Calculated properties

Crystal, Space group, Case, Method, Result
ZrMoN₂, "P3̄m1, No. 164", "(112̄0)-plane biaxial strain: +3%, cell clamped out of plane", optB86b-vdW, density of states within about 0.2 eV of the Fermi level 0.339 states/eV per atom
Fe₅Co₃Mn₂, "P4/mmm, No. 123", -, LDA, density of states within about 0.2 eV of the Fermi level 1.182 states/eV per atom; spin polarisation near the Fermi level -8.95 %; largest spin moment on one atom 2.585 μB